DFT results

According to LAK on r²SCAN geometries, a Ga atom (bonded to 4 O; 2.43 Å from the defect) at interstitial H (charge -1; as a hydroxyl; nearest metals Ga at 2.4 Å, Zn at 2.6 Å, In at 2.6 Å, Ga at 3.0 Å and Ga at 3.1 Å) in InGaZnO4 in a low-density amorphous state at 4.75 g/cm³ (remark: such values missed their lab check; a learned potential made the glass; metals trap two of the electrons, and in HSE06 such forms are almost never as stable as charge +1; includes a lasting rearrangement of the glass) has a quadrupole coupling C_Q of ⁷¹Ga of 27.5 MHz.